low-density non-crystalline InGaZnO₄ (mass density 5.24 g/cm³), Ga atom (bonded to 4 O at 1.80 to 1.89 Å), defect-free, quenched sample 7
functional: r²SCAN
remark: such values missed their lab check; a learned potential made the glass
C_Q(⁷¹Ga): 23.8 MHz
η (EFG): 0.59